First-principles data

According to r2SCAN+rVV10, Ba12RhPt5 (C2/m) has a resistivity–mean free path product along the worst axis of 70.0 ×10⁻¹⁶ Ω m².
According to r2SCAN meta-GGA, Mg3Au4Al2 (C2/m) has a resistivity–mean free path product along the worst axis of 14.6 ×10⁻¹⁶ Ω m².
According to r2SCAN meta-GGA, TaNiAu (C2/m) has a resistivity–mean free path product along the worst axis of 25.4 ×10⁻¹⁶ Ω m².
According to r2SCAN meta-GGA, Cu3AuZn3 (P-1) has a resistivity–mean free path product along the worst axis of 12.2 ×10⁻¹⁶ Ω m².
At the r2SCAN meta-GGA level, VRh4Zn2Sn (P4/mmm) shows a resistivity–mean free path product along the worst axis of 55.8 ×10⁻¹⁶ Ω m².
According to r2SCAN meta-GGA, La6CO3N2 (C2/m) has a resistivity–mean free path product along the worst axis of 21.4 ×10⁻¹⁶ Ω m².
According to r2SCAN meta-GGA, U3Pt4 (R-3) has a resistivity–mean free path product along the worst axis of 24.6 ×10⁻¹⁶ Ω m² and a transport spin polarization of -48 %.
According to r2SCAN meta-GGA, W3Si4 (I4/mmm) has a resistivity–mean free path product along the worst axis of 40.1 ×10⁻¹⁶ Ω m².
At the r2SCAN meta-GGA level, Mg2MoRu (P4mm) shows a resistivity–mean free path product along the worst axis of 91.3 ×10⁻¹⁶ Ω m².
According to r2SCAN meta-GGA, LaPd3Ga9 (C2/m) has a resistivity–mean free path product along the worst axis of 18.7 ×10⁻¹⁶ Ω m².
At the r2SCAN meta-GGA level, La3Cu2Sn2 (Immm) shows a resistivity–mean free path product along the worst axis of 74.4 ×10⁻¹⁶ Ω m² and a transport spin polarization of 48 %.
According to r2SCAN meta-GGA, Y2Ni2Ir5 (R-3m) has a resistivity–mean free path product along the worst axis of 22.0 ×10⁻¹⁶ Ω m².
At the r2SCAN meta-GGA level, Ba8MgIn2 (Immm) shows a resistivity–mean free path product along the worst axis of 74.3 ×10⁻¹⁶ Ω m² and a transport spin polarization of 33 %.
At the r2SCAN meta-GGA level, Y2CuGe3 (Fmmm) shows a resistivity–mean free path product along the worst axis of 30.9 ×10⁻¹⁶ Ω m².
According to r2SCAN meta-GGA, SrCoGe2 (Cmcm) has a resistivity–mean free path product along the worst axis of 59.2 ×10⁻¹⁶ Ω m².
According to r2SCAN meta-GGA, Sc2Zr (R32) has a resistivity–mean free path product along the worst axis of 22.3 ×10⁻¹⁶ Ω m² and a transport spin polarization of 11 %.
At the r2SCAN meta-GGA level, Sc4GeSe2 (Cmcm) shows a resistivity–mean free path product along the worst axis of 42.1 ×10⁻¹⁶ Ω m² and a transport spin polarization of 8 %.
At the r2SCAN meta-GGA level, Ca2MnPd3Ge4 (P-4m2) shows a resistivity–mean free path product along the worst axis of 38.3 ×10⁻¹⁶ Ω m² and a transport spin polarization of 26 %.
According to r2SCAN+rVV10, Ba2Al2Sb3 (C2/m) has a resistivity–mean free path product along the worst axis of 258 ×10⁻¹⁶ Ω m².
At the r2SCAN+U level, Sr3Ti2TaO9 (P-3m1) shows a resistivity–mean free path product along the worst axis of 433 ×10⁻¹⁶ Ω m².
At the r2SCAN meta-GGA level, Sr2Ir4GeSb3 (P-4m2) shows a resistivity–mean free path product along the worst axis of 133 ×10⁻¹⁶ Ω m².
According to r2SCAN meta-GGA, BaSrIn2 (Pmm2) has a resistivity–mean free path product along the worst axis of 52.0 ×10⁻¹⁶ Ω m².
At the r2SCAN meta-GGA level, Mg6PdIn5 (Cmmm) shows a resistivity–mean free path product along the worst axis of 13.5 ×10⁻¹⁶ Ω m².
According to r2SCAN meta-GGA, Ag4Zn (I4/m) has a resistivity–mean free path product along the worst axis of 8.58 ×10⁻¹⁶ Ω m².